DFT results

| Crystal | Symmetry | Case | Method | Remark | Result |
|---|---|---|---|---|---|
| tetragonal Mg6AgAl | I4/mmm | (1 0 0) facet, d_slab = 6.7 Å | EAM (force field) | - | surface formation energy 0.5 J m-2 |
| tetragonal Au2LiPO4 | I-4 | - | DFT-r2SCAN | - | enthalpy of formation -1.3 eV atom⁻¹ |
| trigonal Cd5ZnSe6 | P3m1 | - | DFT-r2SCAN | - | calculated maximum gap around the Fermi energy 1.102 eV; calculated energy gap between occupied and unoccupied states 1.102 eV |
| tetragonal MgNb2Ir2 | P4/mbm | - | DFT-PBEsol | without LO-TO splitting | top zone-centre optical mode 267 cm-1 |
| Sc2Pt4AlSi | Amm2 | - | DFT-r2SCAN | - | volume 16 Å3/atom |
| rhombohedral AgAlSe2 | R-3m | (11-20) facet, d_slab = 3.7 Å | TM | - | E_vac − E_VBM 5.9 eV |
| orthorhombic ordered Sn0.25Si0.75 | Imm2 | (0 1 0) facet, slab thickness 19.8 Å, H-passivated | DFT-PBEsol | - | E_vac − E_VBM 4.2 eV |
| hexagonal VCo6Ge6 | P6/mmm | (10-11) facet, d_slab = 11.2 Å | DFT-r2SCAN | - | calculated band gap 0.0 eV |